adsorbate-free Cu(111) surface, ordered monolayer of the phosphonic acid C12H11O3P (R-PO(OH)2 → RPO3H* + ½ H2, R = biphenyl-4-yl), areal density 5.21 nm⁻², 2-molecule supercell
functional: optB88-vdW on rev-vdW-DF2 geometries
remark: not checked against measurements; noisy by about 0.05 eV
bare-surface work function Φ_0: 5.08 eV

adsorbate-free Mo(110) surface, ordered monolayer of the carboxylic acid C12H24O3 (R-COOH → RCOO* + ½ H2, R = 11-hydroxyundecyl), areal density 4.77 nm⁻², 1-molecule supercell
functional: rev-vdW-DF2
remark: not checked against measurements
bare-surface work function Φ_0: 4.83 eV